Calculated properties

| Compound | Symmetry | Case | Functional | Remark | Result |
|---|---|---|---|---|---|
| Mn3Al | P4/mmm | - | RPA@r2SCAN | - | formation enthalpy -0.1 eV per atom |
| Hf2Ru2SiGe3 | Amm2 | - | PBEsol | - | formation enthalpy -0.5 eV per atom |
| ZnWO4 | I41/a | - | PBEsol | - | calculated bandgap 1.8 eV |
| MoCoPt2 | P4/mmm | - | LDA | - | net spin moment 0.2 μB per atom |
| SbTeSe4 | C2/c | - | rev-vdW-DF2 | - | average DOS within approximately ±0.4 eV of the Fermi level 0.374 states/eV per atom |
| WIr5Al4 | P4/mmm | - | PBEsol | - | B0 266 GPa |
| SrTlO6Br | P312 | using the SrTlO6I cell parameters | PBEsol | - | Hill shear modulus 29.11 GPa; Hill-averaged Young's modulus 75.74 GPa; elastic modulus C11 143.1 GPa; elastic modulus C12 79.24 GPa; elastic modulus C13 27.82 GPa |
| C13H6F4O4Te | P212121 | - | rVV10 | doubtful | unit-cell parameter a 6.353 Å |